Calculated properties

When the recoil ejection of MoH from the surface of H/Mo(110) at a coverage of 14.3 atoms/nm² (outward-normal kick to the whole MoH group incl. shared ligands, 10 Mo-Mo, 2 Mo-H and 2 H-Mo bonds to the surface, Mo 1.08 Å below the highest atom, 0.84 nm² cell, 0 K, single trajectory at 8.426 eV recoil, departing fragment = kicked atoms plus ligands still attached, minus any that broke away) is calculated with r2SCAN molecular dynamics, the μ of the departing fragment within its integration spheres at 13.99 fs is 0.00 μ_B, the μ of the departing fragment within its integration spheres at 27.19 fs is 2.09 μ_B, the μ of the departing fragment within its integration spheres at 42 fs is 2.68 μ_B, the μ of the departing fragment within its integration spheres at 60.69 fs is 3.55 μ_B, the μ of the departing fragment within its integration spheres at 80.46 fs is 3.82 μ_B and the μ of the departing fragment within its integration spheres at 109.06 fs is 4.24 μ_B.

We ran r2SCAN molecular dynamics on the recoil ejection of W from the surface of initially bare W(110), then modified (added F: 7.1 per nm²) (kick along the outward normal to the W atom, which has 10 W-W and 2 W-F bonds to the surface and lies 1.55 Å below the highest atom, 0.85 nm² cell at 0 K, one trajectory after a recoil of 11.98 eV, the departing fragment being the kicked atoms with any ligands that hung on them, less any that have broken away) and found that its μ of the departing fragment within its integration spheres at 169.57 fs is 3.80 μ_B, its μ of the departing fragment within its integration spheres at 231.68 fs is 3.86 μ_B and its μ of the departing fragment within its integration spheres at 316.67 fs is 3.89 μ_B.